Calculated properties

According to PBEsol, KMgAs (potassium magnesium arsenide) (space group P4/nmm) (on the lattice of KMgSb) (remark: doubtful) has a hole effective mass (harmonic mean over directions) of 0.619 mₑ.

At the PBE level, a freestanding sheet of TiSn₂SSe₅ (remark: doubtful) shows an E_vac − E_F of 5.65 eV.